Calculated properties

wurtzite gallium phosphide (P6_3mc), +3.38% shear, axes [1-100] and [11-20] by GFN1-xTB (tight binding) -> strain energy per atom 3.174 meV/atom, shear stress τ 1.346 GPa
Fe6IrGa (R-3m) by DFT-PBEsol -> B0 205 GPa
MgZnMo2P4 (P-3m1) by PBEsol+DMFT -> highest long-lived on-site d-electron moment in the paramagnetic (PM) phase 0.099 μB, maximum instantaneous local moment of a d shell 1.753 μB, m*/m_band 1.108
TaCo (P4/nmm) by WC -> electronic DOS in a window of about ±0.2 eV centered on the Fermi energy 1.272 states/eV per atom, average vF 2.018 10⁵ m/s, near-EF spin polarization -62.34 %, highest spin magnetic moment among all atomic sites 0.914 μB
SrCu2GeS4 (P3_221), +3% uniaxial strain parallel to [11-20] by DFT-r2SCAN -> computed electronic band gap 1.43 eV; vs expt.: unstrained SrCu2GeS4 (trigonal): band gap = 2.8 eV
Au3Cu (Pmmn), +0.8% biaxial strain parallel to (001) by DFT-HSE06 (remark: doubtful: the k-mesh, or the interpolation on it, may be too coarse) -> electronic DOS in a window of about ±0.2 eV centered on the Fermi energy 0.261 states/eV per atom
FeIr2Al4 (I4/mmm) by MACE-MPA-0 (machine-learned potential) -> lowest zone-centre optic mode frequency (negative when imaginary) 73.09 1/cm
CoPt3Ni3 (Imm2) by PET-OMat-S (machine-learned potential) -> lowest zone-centre optic mode frequency (negative when imaginary) 59.27 1/cm
KPtF3 (Pm-3m) by PET-MAD-S 1.6 (machine-learned potential) -> B0 86 GPa
BaPbHgO2I2 (Cm) by evGW@r2SCAN -> computed Eg (direct) 4.237 eV
V6NiPd (Pm-3) by DFT-PBEsol -> V/N 12.8 Å^3/atom
Hf2Ti4PtSb (Pm) by PET-OMat-S (machine-learned potential) -> B0 126 GPa
Fe3Ge2 (R-3m), spins up-up-down by DFT-r2SCAN -> net spin moment 0.54 Bohr magnetons per atom; vs expt.: Fe1.5Ge (alloy, Ni2In type, P63/mmc): saturation moment per atom = 0.84 μB
LaLiCdAs2 (P3m1) by DFT-PBEsol -> hole effective mass (harmonic mean over directions) 0.230 m0
Hf6NO (P3) by DFT-r2SCAN -> mass per unit volume 13.26 g cm⁻³, mean NN distance 2.227 Å, cell parameter a 5.561 Å, cell parameter along the c axis 15.45 Å
CdZn5S6 (R3) by DFT-r2SCAN -> V/N 20.5 Å^3/atom